Formula; Theory; Remark; Result
single Mo atom adsorbed on the Ru(0001) surface at 1/4 ML O coverage; r2SCAN+rVV10; "the adatom is metastable, as it's lower once it enters or rearranges the surface; the slab's magnetism may be an artefact; the added element's arrangement is assumed"; "distance to the nearest O atom (at its lowest site) 1.81 Å; height above the clean surface's outermost atom (at its lowest site) 0.87 Å; Bader charge (at its lowest site) 1.97 e; magnitude of its Hirshfeld spin moment (at its lowest site) 0.00 μB"
Co_1 on clean MgO(100); r2SCAN+rVV10; -; "distance to the nearest O atom (at its lowest site) 1.90 Å; height above the clean surface's outermost atom (at its lowest site) 1.99 Å; Bader charge (at its lowest site) -0.11 e; magnitude of its Hirshfeld spin moment (at its lowest site) 2.82 μB"
single Rh adatom on bare wurtzite ZnO(10-10); r2SCAN+rVV10; -; "distance to the nearest O atom (at its lowest site) 2.22 Å; height above the clean surface's outermost atom (at its lowest site) 1.47 Å; Bader charge (at its lowest site) 0.18 e; magnitude of its Hirshfeld spin moment (at its lowest site) 1.16 μB"
a single Pt adatom on TiN(111), with a full layer of O in the places of the next N; r2SCAN+rVV10; an idealized termination; "distance to the nearest O atom (at the easiest hop's saddle) 1.91 Å; height above the clean surface's outermost atom (at the easiest hop's saddle) 1.54 Å; Bader charge (at the easiest hop's saddle) 0.18 e; magnitude of its Hirshfeld spin moment (at the easiest hop's saddle) 0.00 μB"
single Cl_ad on clean Al2O3(0001) (α phase); r2SCAN+rVV10; -; "distance to the nearest O atom (at the easiest hop's saddle) 2.42 Å; height above the clean surface's outermost atom (at the easiest hop's saddle) 2.11 Å; Bader charge (at the easiest hop's saddle) -0.31 e; magnitude of its Hirshfeld spin moment (at the easiest hop's saddle) 0.62 μB"
single Ru atom adsorbed on the Cu(100) surface at 1/4 ML O coverage; r2SCAN+rVV10; "the adatom is metastable, as it's lower once it enters or rearranges the surface; functionals disagree on its spin; the added element's arrangement is assumed"; "distance to the nearest O atom (at its lowest site) 1.81 Å; height above the clean surface's outermost atom (at its lowest site) 0.89 Å; Bader charge (at its lowest site) 0.81 e; magnitude of its Hirshfeld spin moment (at its lowest site) 0.53 μB"